Computed values

clean anatase TiO$_2$(101) surface, surface Ti atom (bonded to 5 O, and to S of the adsorbate; 0.7 Å below the adsorbate-free surface's top heavy atom) beside intact adsorbed EtSH, adsorbed at a surface density of 0.86 × 10¹⁴ per cm²; r2SCAN ΔSCF on r2SCAN+rVV10 geometries (remark: its lab check passed, but had no case like this; its calibration, in a metal, may not carry over; less sure for a transition metal in a compound); E$_B$(Ti 2p3/2) (adsorbate-free surface E$_{vac}$ = 0, calibrated to one experimental line): 463.28 eV